r2SCAN gives B-doped layered hexagonal Al0.75Sc0.25N (8.33% of cation sites, layers held flat) (clamped to the wurtzite phase's (0001) plane at -2% biaxial strain, one quasi-random Al32Sc12B4N48 cell) (remark: not checked against measurements) an energy relative to the wurtzite film of 298.7 meV per formula unit. r2SCAN+rVV10 gives La-doped layered hexagonal Al0.75Sc0.25N (8.33% of cation sites, layers held flat) (clamped to the wurtzite phase's (0001) plane at -2% biaxial strain, one quasi-random Al32Sc12La4N48 cell) (remark: not checked against measurements) an energy relative to the wurtzite film of 474.7 meV per formula unit. r2SCAN+rVV10 predicts that Sc-doped layered hexagonal GaN (50% of cation sites, layers held flat) (clamped to the wurtzite phase's (0001) plane at +3% biaxial strain, one quasi-random Ga24Sc24N48 cell) (remark: not checked against measurements) has an energy relative to the wurtzite film of 60.6 meV per formula unit. LDA gives layered hexagonal (held flat) GaN with Sc on 25% of the cation sites (clamped to the wurtzite phase's (0001) plane at -1% biaxial strain, one quasi-random Ga36Sc12N48 cell) (remark: not checked against measurements) an energy relative to the wurtzite film of 438.7 meV per formula unit. RPA@r2SCAN on r2SCAN+rVV10 geometries predicts that hexagonal layered ZnO with the atomic layers fixed flat (clamped to the wurtzite phase's (0001) plane at +2% biaxial strain) (remark: not checked against measurements) has an energy relative to the wurtzite film of 172.6 meV per formula unit. HSE06 on r2SCAN+rVV10 geometries predicts that In-doped layered hexagonal AlN (33.3% of cation sites, layers held flat) (clamped to the wurtzite phase's (0001) plane at +2% biaxial strain, one quasi-random Al32In16N48 cell) (remark: not checked against measurements) has an energy relative to the wurtzite film of 393.3 meV per formula unit. LDA gives Ga-doped layered hexagonal Al0.67Sc0.33N (8.33% of cation sites, layers held flat) (clamped to the wurtzite phase's (0001) plane at -1% biaxial strain, one quasi-random Al28Sc16Ga4N48 cell) (remark: not checked against measurements) an energy relative to the wurtzite film of 268.0 meV per formula unit. PBEsol gives Lu-doped layered hexagonal AlN (8.33% of cation sites, layers held flat) (clamped to the wurtzite phase's (0001) plane at +1% biaxial strain, one quasi-random Al44Lu4N48 cell) (remark: not checked against measurements) an energy relative to the wurtzite film of 290.3 meV per formula unit. LDA gives La-doped layered hexagonal Al0.67Sc0.33N (8.33% of cation sites, layers held flat) (clamped to the wurtzite phase's (0001) plane at 0% biaxial strain, one quasi-random Al28Sc16La4N48 cell) (remark: not checked against measurements) an energy relative to the wurtzite film of 264.9 meV per formula unit. PBEsol gives Sc-doped layered hexagonal GaN (8.33% of cation sites, layers held flat) (clamped to the wurtzite phase's (0001) plane at -2% biaxial strain, one quasi-random Ga44Sc4N48 cell) (remark: not checked against measurements) an energy relative to the wurtzite film of 590.0 meV per formula unit. PBEsol gives Mg-doped layered hexagonal ZnO (16.7% of cation sites, layers held flat) (clamped to the wurtzite phase's (0001) plane at +3% biaxial strain, one quasi-random Zn40Mg8O48 cell) (remark: not checked against measurements) an energy relative to the wurtzite film of 91.4 meV per formula unit. PBEsol predicts that Y-doped layered hexagonal GaN (16.7% of cation sites, layers held flat) (clamped to the wurtzite phase's (0001) plane at -2% biaxial strain, one quasi-random Ga40Y8N48 cell) (remark: not checked against measurements) has an energy relative to the wurtzite film of 497.7 meV per formula unit. PBEsol gives Y-doped layered hexagonal Al0.75Sc0.25N (16.7% of cation sites, layers held flat) (clamped to the wurtzite phase's (0001) plane at +1% biaxial strain, one quasi-random Al28Sc12Y8N48 cell) (remark: not checked against measurements) an energy relative to the wurtzite film of 142.7 meV per formula unit. HSE06 on r2SCAN+rVV10 geometries gives hexagonal layered AlN with the atomic layers fixed flat (clamped to the wurtzite phase's (0001) plane at 0% biaxial strain) (remark: not checked against measurements) an energy relative to the wurtzite film of 431.1 meV per formula unit. PBEsol gives B-doped layered hexagonal AlN (16.7% of cation sites, layers held flat) (clamped to the wurtzite phase's (0001) plane at +1% biaxial strain, one quasi-random Al40B8N48 cell) (remark: not checked against measurements) an energy relative to the wurtzite film of 312.5 meV per formula unit. LDA predicts that B-doped layered hexagonal Al0.67Sc0.33N (8.33% of cation sites, layers held flat) (clamped to the wurtzite phase's (0001) plane at 0% biaxial strain, one quasi-random Al28Sc16B4N48 cell) (remark: not checked against measurements) has an energy relative to the wurtzite film of 152.3 meV per formula unit.